Computed values

hydroxyl-terminated α-Al2O3(0001) at a bridging OH coverage of 15.3 nm⁻², Ta atom (in Cl4Ta; bonded to 4 Cl, and to 3 O of the surface) of the adsorbed product of the step O-H* + TaCl5 → O-TaCl4* + HCl, adsorbed at an areal density of 0.73/nm² / PBEsol ΔSCF on r²SCAN+rVV10 geometries (remark: not checked against measurements; the product may have lower forms; less sure for a transition metal in a compound) / Ta 4f7/2 XPS peak shift in binding energy, referenced to Ta with 5 bonded Cl neighbours in TaCl5 vapour -2.97 eV
uncovered (110) face of molybdenum, Ta atom (bonded to 5 N, and to 4 Mo of the surface) of intact adsorbed Ta(NMe2)5, adsorbed at an areal density of 0.89/nm² / r²SCAN ΔSCF on r²SCAN+rVV10 geometries (remark: not checked against measurements; partly dissociated, with a bond stretched by over 18%; at best metastable, as a reacted form is lower; less sure for a transition metal in a compound) / core-level Ta 4f7/2 binding-energy shift (relative to Ta bonded to 5 N in gaseous Ta(NMe2)5, after adding the adsorbate-free surface's work function) -0.91 eV / initial-state part of the Ta 4f7/2 shift (relative to Ta bonded to 5 N in gaseous Ta(NMe2)5, after adding the adsorbate-free surface's work function) 1.72 eV / final-state (screening) part of the Ta 4f7/2 shift (relative to Ta bonded to 5 N in gaseous Ta(NMe2)5, after adding the adsorbate-free surface's work function) -2.63 eV
bare cubic TaN(100), distorted, surface Ta atom (bonded to 5 N, and to Cl of the adsorbate; 0.7 Å below the adsorbate-free surface's top heavy atom) beside intact adsorbed SiMe3Cl, coverage 0.65 per nm² / PBEsol ΔSCF on r²SCAN+rVV10 geometries (remark: its lab check passed, but had no case like this; the thin slab distorts; the surface is metastable, as it has a lower form; the slab is probably too thin, so it may be 0.4 eV off; at best metastable, as a reacted form is lower) / ΔEB(Ta 4f7/2) relative to the substrate line -0.07 eV
α-cristobalite SiO2(101) with 4.9 single silanols per nm², Ta atom (in CH3Cl3Ta; bonded to C and 3 Cl, and to 2 O of the surface) of the adsorbed product of the step O-TaCl4* + AlMe3 → O-TaMeCl3* + AlMe2Cl (earlier: TaCl5 binds at O-H and loses Cl as HCl), coverage 0.61 per nm² / PBEsol ΔSCF on r²SCAN+rVV10 geometries (remark: not checked against measurements; the product may have lower forms; less sure for a transition metal in a compound) / Ta 4f7/2 XPS peak shift in binding energy, referenced to Ta with 5 bonded Cl neighbours in TaCl5 vapour -1.03 eV